Task: estimate the PBEsol result for AgSe2Y [P3m1].
Answer: direction-averaged hole mass m_h (harmonic mean) 0.397 m₀, shear modulus (VRH average) 15.60 GPa, Hill Young's modulus E_H 43.21 GPa, elastic constant C11 96.47 GPa and elastic constant C12 48.28 GPa